Computed values

At the r²SCAN level, BaTaNbO6 in P3 shows an E$_{form}$ of -3.19 eV atom⁻¹.

At the r²SCAN level, Ca$_3$Ga$_2$N$_4$ in C2/c shows a static ε$_r$ of 18.6.